Calculated properties

formula & space group & system & theory & remark & result & measured \\
\hline
gaseous Mo(PMe3)2⁻ & - & sextet, anion of: bis(trimethylphosphine)molybdenum & PBE0-D3(BJ)//ωB97X-D3(BJ) & the doublet is spin-contaminated, so the true gap may differ much; a ground state's spin is unsure; more diffuse functions might bind the anion more; the ion is at best metastable & electronic energy difference, doublet minus sextet 0.43 eV & - \\
bare germanium (001) wafer surface, 2×1 reconstructed & - & reaction BH3(g) → BH2* + H* (dissociative adsorption) at the two atoms of one dimer (bare Ge and bare Ge), periodic surface cell, 2.56 nm² & r2SCAN+rVV10 & this method missed its lab check on barriers & E$_a$ (relative to the adsorbed state) 0.13 eV; E$_{TS}$ relative to separated reactants -1.35 eV & - \\
Mo(NH$_3$)F$_4$* → Mo(NH$_3$)F$_3$* + F* on the Mo/N-terminated β-Mo$_2$N(001) surface & - & - & harmonic transition-state theory on r2SCAN+rVV10//rev-vdW-DF2 & the same calculation in rev-vdW-DF2 missed its lab check on barriers & log10 of the reverse rate constant in s⁻¹ at 300 °C, per site at unit coverages 4.6 & - \\
the gas-phase protolysis RhCl3 + HCOOH → Rh(HCOO)Cl2 + HCl & - & - & CCSD(T)//ωB97X-D3(BJ) & the same calculation in ωB97M-V missed its lab check on transition metals' reaction enthalpies; a ground state's spin is unsure; a large T1 diagnostic & ΔH of reaction at 298 K -21.6 kJ/mol & - \\
triclinic WO$_3$ & P-1 & - & optB88-vdW//rev-vdW-DF2 & not checked against measurements; has imaginary modes & formation enthalpy -2.38 eV atom⁻¹ & formation enthalpy = -843 kJ/mol (triclinic) \\
wurtzite-type Al$_{0.75}$Sc$_{0.25}$N with lanthanum substituted on 16.7% of the cation sites & - & (0001)-oriented film at +1% biaxial strain, single Al$_{28}$Sc$_{12}$La$_8$N$_{48}$ special quasirandom structure, monodomain & r2SCAN+rVV10 & this method missed its lab check & d$_{33}$,f along the film normal 11.23 pm/V & - \\
GaN & - & P$_{\mathrm{i}}$ defect & DD-RSH-CAM & the guest may have taken a host atom's site & P–N nearest-neighbour bond length for charge +5 1.66 Å & - \\
beryllium- and tin-codoped wurtzite AlN, with 16.7% and 16.7% of cation sites occupied, respectively & - & stress-free, Al$_{32}$Be$_8$Sn$_8$N$_{48}$ SQS supercell, one configuration, monodomain & GGA-PBEsol & not checked against measurements & piezoelectric constant e$_{33}$ 1.48 C/m2; piezoelectric constant e$_{31}$ -0.61 C/m2; piezoelectric constant e$_{15}$ -0.33 C/m2; piezoelectric stress constant e$_{31}$,f of a clamped thin film -1.07 C/m2 & - \\
unimolecular decomposition of the isolated Ni(CO)(PF$_3$) cation to Ni(CO) + PF$_3$⁺ & - & - & ωB97M-V//ωB97X-D3(BJ) & not checked against measurements; the double hybrid and the other functionals disagree & D(0 K) 5.74 eV & - \\
Hf(OMe)4 adsorbed on Si(100)-(2×1), with one H on each dimer atom & - & 0.85 intact molecules per nm² & r2SCAN+rVV10 & not checked against measurements; counts from the monomer, though the vapour can be largely dimers & adsorption energy, negative when adsorption is favourable -0.49 eV & - \\
4H-SiC & - & Sr$_{\mathrm{C}}$ defect, 2a site, CN = 4 (Si), d$_{avg}$ = 1.89 Å & r2SCAN with HSE06 band edges & a lower state may be missing; an unsure finite-size correction & ZPL (h⁺ capture at q = +2) 1.64 eV; Franck–Condon relaxation energy on hole trapping by the +2 charge state 0.30 eV; average phonon energy for hole capture in charge state +2 81 meV; lower-bound estimate of the Huang–Rhys parameter S for hole trapping in charge state +2 3.7; crossing-point barrier for nonradiative multiphonon hole capture by the center in charge state +2 1.51 eV; full width at half maximum of the emission band at 300 K for hole capture at charge +2 0.38 eV & - \\
gaseous BF(OH) & - & name: fluoro(hydroxo)boron & CCSD(T)//ωB97X-D3(BJ) & not checked against measurements & IE_v 9.33 eV; adiabatic ionisation energy 7.63 eV; electron affinity at the fixed neutral geometry 0.55 eV; adiabatic electron affinity (AEA) 0.82 eV; first VDE of the corresponding monoanion 1.17 eV & - \\
bare Mo(110) slab & - & reaction MoO2Cl2 → MoOCl2* + O* at a full inhibitor layer of HCOOH (bound by HCOOH → CHO2* + ½ H2; 7.2 per nm²), simulation cell cross-section 1.54 nm² & optB88-vdW//r2SCAN+rVV10 & not checked against measurements; from a constrained structure, not a true saddle & E$_{TS}$ relative to the separated reactants -0.25 eV; E$_{TS}$(inhibited) − E$_{TS}$(uninhibited), each at its best site 4.38 eV & - \\
amorphous SiO2 with 4.1 OH per nm² & - & reaction O-H* + HfCp(NMe2)3 → O-Hf(C5H5)(NMe2)2* + HNMe2 (HfCp(NMe2)3 = (cyclopentadienyl)tris(dimethylamido)hafnium) at a full inhibitor layer of 1,3-dimethylimidazol-2-ylidene (bound by IMe + H* → C5H9N2*; 0.7 per nm²), 1.45 nm² cell, gas at 10 Pa & transition-state theory on optB88-vdW//r2SCAN+rVV10 & not checked against measurements; an unconfirmed saddle; one patch of a glass that a learned potential made; the separated products may be too high; the slab has a lower form; with estimated vibrations & common logarithm of the net per-site reaction rate in s⁻¹ at 150 °C, competition from other reactions ignored 4.1; common logarithm of the net per-site reaction rate in s⁻¹ at 250 °C, competition from other reactions ignored 4.1; common logarithm of the net per-site reaction rate in s⁻¹ at 350 °C, competition from other reactions ignored 4.0 & - \\
gas-phase dissociative electron attachment e⁻ + Ir(acac)3 → Ir(acac)2 + acac⁻ & - & acac: acetylacetonato & ωB97M-V//ωB97X-D3(BJ) & not checked against measurements & reaction threshold energy from thermochemistry at 0 K 0.62 eV & - \\
W(110) (clean surface) & - & surface W atom (bonded to 10 W, and to O and C of the adsorbate; 0.2 Å above the adsorbate-free surface's top heavy atom) beside intact adsorbed CO2, surface coverage 0.88 nm⁻² & RPBE ΔSCF on r2SCAN+rVV10 geometries & its lab check passed, but had no case like this; at best metastable, as a reacted form is lower & binding energy E$_b$ of the tungsten 4f7/2 level with respect to the Fermi energy after calibration to one experimental line 31.57 eV; W 4f7/2 binding energy shift relative to the substrate peak 0.18 eV & - \\
gas-phase dissociative ionization e⁻ + In(CH2tBu)Cl2 → InCl2 + CH2tBu⁺ (rearranged) + 2 e⁻ & - & - & B2GP-PLYP-D3(BJ)//ωB97X-D3(BJ) & not checked against measurements & reaction threshold energy from thermochemistry at 0 K 9.11 eV & - \\
the gas-phase dissociative ionization e⁻ + CaMe2 → CaMe + CH3⁺ + 2 e⁻ & - & - & CCSD(T)//ωB97X-D3(BJ) & not checked against measurements & reaction threshold energy from thermochemistry at 0 K 12.00 eV & - \\
OH-terminated amorphous HfO$_2$ (6.7 OH nm⁻²) & - & reaction O-[C3H9Si]* + HfCp2Cl2 → O-Hf(C5H5)2Cl* + [C3H9Si]Cl (HfCp2Cl2 = dichlorobis(cyclopentadienyl)hafnium) at a full inhibitor layer of (dimethylamino)trimethylsilane (bound by SiMe3(NMe2) + H* → SiC3H9* + C2H7N; 2.5 per nm²), simulation cell cross-section 1.19 nm² & optB88-vdW//r2SCAN+rVV10 & not checked against measurements; one patch of a glass that a learned potential made & ΔE$_{rxn}$ (separated reactants → separated products) 0.05 eV & - \\
transition state of the gas-phase protolysis Ru(CH3)Cp(CO)2 + N2H4 → Ru(NH2NH)Cp(CO)2 + CH4 & - & on the singlet surface & ωB97X-D3(BJ) & - & imaginary-mode wavenumber (magnitude) 1488 cm-1; Ru···H separation in the additional bonding contact between the reactants 1.87 Å; bond order (Mayer) of the additional Ru···H bonding interaction between the reactants 0.17; sum of Hirshfeld charges on the atoms of the first reactant -0.13 e & - \\
amorphous InGaZnO4 of low density (4.75 g/cm³) & - & O atom (neighbours Ga at 1.84 Å (which has 4 O), Zn at 1.94 Å (4 O), In at 2.14 Å (5 O)), defect-free, quenched sample 1, 1 eV broadening, energy scale calibrated to ZnO's measured peak & LAK with a full core hole on r2SCAN geometries & not checked against measurements; a learned potential made the glass & X-ray absorption cross-section σ at O K-edge peak 1 of 4 0.91 Mb; σ$_{peak}$ (O K-edge, 2nd of 4 peaks) 0.85 Mb; O K-edge absorption cross section at the 3rd of 4 peaks 0.42 Mb; O K-edge XAS peak cross-section (peak 4 of 4) 0.50 Mb & - \\
Al(111) with one Al atom 4.7 Å below the surface replaced by Hf & - & - & rev-vdW-DF2 & this method missed its lab check on pure metals & E$_f$(Hf_Al) with respect to solid Hf and Al -1.14 eV & - \\
CO on p(2×2)-O/Ru(0001), 0.25 ML O in hcp hollows & - & 0.99 intact molecules per nm² & rev-vdW-DF2 & - & shortest adsorbate–surface C–Ru distance 1.90 Å & - \\
single platinum adatom on Pt(111) under a 3% biaxial compressive strain & - & - & r2SCAN+rVV10 & the program warned about an electronic state & closest Pt separation at the diffusion saddle point (lowest-barrier hop) 2.50 Å; transition-state height above the clean surface's topmost atom, for the lowest-barrier hop 1.95 Å; atoms-in-molecules (AIM) charge at the saddle point of the minimum-barrier hop -0.01 e; absolute value of the Hirshfeld-projected spin moment on the adatom, easiest-hop TS 0.00 Bohr magnetons & - \\